First-principles data

## monoclinic P21/c ZrO₂ with 18.8% cation-site Gd doping and 4.69% of O sites vacant for charge compensation, zero stress, one Zr₂₆Gd₆O₆₁ special quasirandom structure (SQS)
r2SCAN+rVV10 results
monoclinic angle: 98.3 degrees
volume per cation site: 36.24 Å³

## N_O-H complex near the a-HfO₂/a-InGaZn₄O₇ interface, at a depth of 2.7 Å in amorphous InGaZn₄O₇ from interface 1
HSE06 results
remark: one site in one model; a metastable level; the glass itself may hold the carrier; the passivant doesn't stay bonded at the defect; includes a wider rearrangement of the stack; its depth differs with its charge; this method missed its lab check
transition level above valence band of amorphous InGaZn4O7 (+4/+3): 2.00 eV
transition level above valence band of amorphous InGaZn4O7 (+3/+2): 2.21 eV

## Ir (space group Fm-3m), Ti-Ti pair (Ti on Ir's site), 108-site supercell, 3.81 Å apart, on lattice sites 3.85 Å apart, sharing 4 host neighbours
PBEsol on rescaled r2SCAN geometries results
remark: the same calculation in r2SCAN missed its lab check on indium's pairs in Cu and Ag; the interaction reaches far, so further shells and periodic images may matter
binding energy (positive if they attract): -0.065 eV

## dissociation of adsorbed IrI₃ into adsorbed IrI₂ and I on the Al/Ir-terminated IrAl(110) surface
harmonic transition-state theory on RPBE//rev-vdW-DF2 results
log10 of the forward rate constant in s⁻¹ (200 °C): 11.7
log10 of the forward rate constant in s⁻¹ (300 °C): 11.8
log10 of the forward rate constant in s⁻¹ (400 °C): 11.9
log10 of the backward rate constant in s⁻¹ (300 °C, per site at unit coverages): 7.3

## Cl/AlN(101̄0) with 13.0 Cl atoms nm⁻² adsorbed on the originally clean surface, periodic surface cell, 0.93 nm² in area
HSE06//r2SCAN+rVV10 results
remark: a rebuilt layer, which a real surface needn't reach
highest occupied level of the slab's upper half (relative to vacuum): -8.13 eV
lowest unoccupied level of the slab's upper half (relative to vacuum): -4.22 eV

## interstitial oxygen in amorphous indium zinc oxide (In:Zn = 2:1), at a site where it rests at charge 0 as a peroxide ion, with O bonded to Zn at 2.03 Å, In at 2.18 Å, Zn at 2.44 Å, and O bonded to Zn at 2.09 Å, In at 2.28 Å, In at 2.56 Å
HSE06 (relaxed in HSE06) results
remark: a learned potential made the glass; not checked against measurements, and a related check on crystals missed; one site in one model
effective correlation energy U: -0.85 eV

## H at the Σ3 (112) symmetric tilt boundary with a [11̄0] tilt axis in fcc copper, interstitial segregant, 3.19 atoms/nm² of boundary
r2SCAN + Landauer transport results
remark: this method missed its lab check on pure metals' clean boundaries; may not be converged
specific resistance added to the clean boundary's: 0.082 fΩ m²
specific resistance: 0.187 fΩ m²
mean electron reflection probability: 17.4 %
Landauer conductance per area: 0.9311 ×10¹⁵ S/m²

## wurtzite AlN with 8.33% Zn and 4.17% Ta on the cation sublattice, zero stress, one Al₄₂Zn₄Ta₂N₄₈ special quasirandom structure (SQS)
LDA results
remark: the same calculation in r2SCAN+rVV10 missed its lab check
optical permittivity perpendicular to c: 4.82
optical permittivity along c: 5.05

## gas-phase dissociation InMe2(NMe2) → InMe2 + NMe2
B2GP-PLYP-D3(BJ)//ωB97X-D3(BJ) results
remark: not checked against measurements
bond dissociation energy at 0 K: 2.72 eV

## amorphous form of InGaZnO₄, O atom (bonded to 2 In, 1 Ga and 1 Zn; 2.64 Å from the defect) at interstitial H (charge -1; as H on metal; nearest metals In at 1.8 Å, In at 1.8 Å, Ga at 2.7 Å, Ga at 3.1 Å and In at 3.2 Å)
HSE06 on r2SCAN geometries results
remark: such values missed their lab check; a learned potential made the glass; usually not the lowest form at this charge; the sign means little, as η is near 1
quadrupole coupling C_Q of ¹⁷O: -1.42 MHz

## titanium trialuminide (space group I4/mmm, no. 139), vacancy-mediated La diffusion, substituting for Al, as a complex with a vacant Al site
r2SCAN results
remark: this method missed its lab check
activation energy of diffusion at a fixed vacancy concentration: 0.79 eV

## gaseous PbBr3, name: lead tribromide
ωB97M-V without VV10//ωB97X-D3(BJ) results
dipole moment: 2.14 D

## the reaction cyclo[CH(SiCl2)CHCHCHCH]* → (Cp)* + SiCl2* on Ni-terminated δ-Ni2Si(100) (axes b < a < c)
r2SCAN+rVV10//rev-vdW-DF2 results
remark: not checked against measurements
reaction energy (each species adsorbed separately): 0.26 eV

## bare Pt(111), full inhibitor layer of aniline (bound by aniline → aniline*), 1.67 nm² cell, 1.8 molecules per nm²
transition-state theory on rev-vdW-DF2//r2SCAN+rVV10 results
remark: r2SCAN+rVV10 missed its lab check on layers' densities and losses
log10 of the rate constant of molecular desorption in s⁻¹ (150 °C): 3.2
log10 of the rate constant of molecular desorption in s⁻¹ (250 °C): 6.4
log10 of the rate constant of molecular desorption in s⁻¹ (350 °C): 8.5
log10 of the rate constant of molecular desorption in s⁻¹ (450 °C): 10.0

## gaseous SbFCl, name: chlorofluoroantimony
ωB97M-V without VV10//ωB97X-D3(BJ) results
dipole moment: 2.86 D

## alpha-quartz SiO2 (space group P3221), As on Si's site next to a vacancy of O, net spin 0 μB at charge +1 and 1 μB at charge 0, in a metastable form at charge +1
r2SCAN results
remark: this method missed its lab check
transition level above valence band (+1/0): 3.53 eV
transition level below conduction band (+1/0): 3.08 eV

## aqueous cleavage of the B-O bond of B(OH)2-OSi(OH)3 (a cluster model of borosilicate glass) by two HF, associative reaction path, 1 M etchant as a preformed complex, 3 added explicit waters
r2SCAN-D4/SMD//B3LYP-D4 results
remark: this method missed its lab check
Gibbs energy of the product complex relative to the separated reactants (25 °C): -9.8 kJ/mol

## the reaction CH3NC(CH3)NC* → CH3CNCH3* + CN* on Al/Rh-terminated RhAl(110)
rev-vdW-DF2 results
remark: this method missed its lab check
activation barrier from the adsorbed reactant: 0.78 eV

## the reaction Ru(C2H5)* + O* → Ru(C2H4)* + OH* on Ru(10-11)
r2SCAN+rVV10//rev-vdW-DF2 results
remark: this method puts whole depositions too far uphill
reaction energy (each species adsorbed separately): 0.18 eV

## trisilicon tetranitride (space group P6₃/m, no. 176), structure type β-Si₃N₄, tensile axis ∥ [21̄1̄3], other σ_ij = 0
r2SCAN results
distance between the Si-N neighbours that the load stretches most (at 0% tensile strain): 1.729 Å
distance between the Si-N neighbours that the load stretches most (at 1% tensile strain): 1.733 Å
distance between the Si-N neighbours that the load stretches most (at 2.5% tensile strain): 1.740 Å
distance between the Si-N neighbours that the load stretches most (at 5% tensile strain): 1.753 Å
distance between the Si-N neighbours that the load stretches most (at 7.5% tensile strain): 1.767 Å
distance between the Si-N neighbours that the load stretches most (at 10% tensile strain): 1.785 Å

## gas-phase reaction W(CO)5(PMe3) → W(CO)4(PMe3) + CO
a collision-limit estimate on PBE0-D3(BJ) results
remark: not checked against measurements
log10 of an upper bound on the high-pressure rate constant in s⁻¹ (200 °C): -4.7
log10 of an upper bound on the high-pressure rate constant in s⁻¹ (300 °C): -0.7
log10 of an upper bound on the high-pressure rate constant in s⁻¹ (400 °C): 2.1

## dissociation of gaseous TiCl₂(NH₃)⁺ into TiCl(NH₃) and Cl⁺
ωB97M-V//ωB97X-D3(BJ) results
remark: not checked against measurements; a ground state's spin is unsure
dissociation energy at 0 K: 11.36 eV

## [SiF₃(OH)(H₂O)](aq), trig. bipyramidal, 2S + 1 = 1
ωB97M-V/SMD//B3LYP-D4 with no outer waters results
intrinsic atomic orbital charge on Si: 2.07 e
mean intrinsic atomic orbital charge per F ligand: -0.60 e
intrinsic atomic orbital charge on the hydroxide ligand: -0.48 e
intrinsic atomic orbital charge on the water ligand: 0.20 e
intrinsic atomic orbital charge on the most positive H: 0.447 e

## Si₀.₅Ge₀.₅(001) 2×1 surface under H coverage, reaction H* + H* → H2(g) (recombinative desorption) at neighbouring atoms of two dimers in one row (Si-H and Si-H), slab model with a 2.46 nm² lateral cell
rev-vdW-DF2//r2SCAN+rVV10 results
remark: r2SCAN+rVV10 missed its lab check on barriers; one random arrangement of the alloy
activation barrier: 2.10 eV
reverse barrier (from the adsorbed products): -0.10 eV
overall barrier (largest rise from any state to a later one, desorption included): 2.26 eV

## the gas-phase dissociation SnBrI2 → SnI2 + Br
ωB97M-V//ωB97X-D3(BJ) results
remark: not checked against measurements
bond dissociation energy at 0 K: 1.55 eV

## TiCl4 adsorbed on Ge(100)-(2×1), with one Cl on each dimer atom, coverage 0.78 per nm², intact
RPBE-D3//r2SCAN+rVV10 results
remark: not checked against measurements
adsorption energy (negative if bound): -0.28 eV

## the asymmetric 54.0° grain boundary (-2 -11 8)/(-4 -1 2) (Σ63) in fcc Rh
r2SCAN results
excess volume per area: 0.28 Å
shortest Rh-Rh distance: 2.41 Å

## solid Ga(C8H20N3)Cl2 (C8H20N3 has SMILES CN(C)CC[N-]CCN(C)C), P21/c molecular crystal, primitive cell of 4 formula units, disorder represented by an ordered model
r2SCAN+rVV10//rev-vdW-DF2 results
remark: the same calculation in rev-vdW-DF2 missed its lab check on differences between like compounds
static sublimation energy (no vibrations): 109.0 kJ/mol
sublimation enthalpy at 298 K (estimated as the static energy minus 2RT): 104.1 kJ/mol

## Al in place of Zr paired with a vacancy of O at the 180° domain wall on (100) in polar orthorhombic (Pca21) ZrO2, with the tetragonal pattern reversed and the polar layers in register, charge +1, defect at (0, 0, 0) and (0.25, -0.25, -0.25) of the non-polar parent's cell, 3-fold O site, one defect per 51 Å² of wall
r2SCAN+rVV10 results
remark: the defect changes its form as the wall passes
shortest bond of Al (in its preferred domain): 1.83 Å
Bader charge of Al (in its preferred domain): 2.58 e

## W(110) (clean surface), reaction Hf(NMe2)4 → Hf(NMe2)3* + NMe2* (Hf(NMe2)4 = tetrakis(dimethylamido)hafnium) at a full inhibitor layer of 2,2,6,6-tetramethyl-3,5-heptanedione (enol) (bound by Hthd → C11H19O2* + ½ H2; 1.3 per nm²), 1.48 nm² of surface per supercell
r2SCAN+rVV10 results
remark: not checked against measurements
transition-state energy (relative to the separated reactants): 0.79 eV
activation barrier (from the adsorbed state): 1.71 eV
shift of the transition-state energy by the inhibitor (inhibited less uninhibited surface, each at its best site): 4.37 eV
reaction energy (from the separated reactants to the adsorbed products): 0.08 eV

## reaction CoCl(CO)(g) + e⁻ → Co(CO)(g) + Cl⁻(g)
B2GP-PLYP-D3(BJ)//ωB97X-D3(BJ) results
remark: not checked against measurements
thermochemical threshold energy at 0 K: 1.40 eV

## surface reaction NH₃_ads → NH₂_ads + H_ads on Mo(321) with 9.0 × 10¹⁴ cm⁻² of preadsorbed C, slab area 1.11 × 10⁻¹⁴ cm² per cell
harmonic transition-state theory on optB88-vdW//rev-vdW-DF2 results
remark: the same calculation in rev-vdW-DF2 missed its lab check on clean surfaces' barriers; the surface itself rearranges; the search may have missed a lower arrangement of the layer; may include a further rebuilding of the surface; any barrier to entering the layer is left out
log10 of the reaction probability per collision from the gas (300 °C, if the layer doesn't block it): -0.1